Computed values

CH3C(O)CCHC(CCH)CH(C)CH2/Ru(10-15) / r2SCAN+rVV10//rev-vdW-DF2 (remark: the same calculation in rev-vdW-DF2 missed its lab check) / formation energy relative to CH4(g), H2O(g) and H2(g): 9.72 eV